Simulation summary

| formula | case | method | wavenumber ν̃ of the lowest of three localised phosphorus vibrations in a static lattice [cm^-1] | P vibrational frequency (second highest of three modes, frozen lattice) [cm^-1] | largest of the three phosphorus vibration frequencies in the rigid-lattice approximation [cm^-1] |
|---|---|---|---|---|---|
| surface-bound atomic phosphorus on molybdenum (110) | 1.8 P atoms/nm², most stable site | rev-vdW-DF2 | 121 | 265 | 329 |